Calculated properties

With rev-vdW-DF2, we obtain for H2 adsorbed on the Cl-precovered (8.0 nm⁻²), Si-terminated (112) surface of tetragonal WSi2 (periodic surface cell of 1.24 square nanometres) (remark: the surface itself rearranges; the layer has a lower arrangement that the search missed; may include a further rebuilding of the surface) a H-H bond length within the adsorbate of 0.75 Å.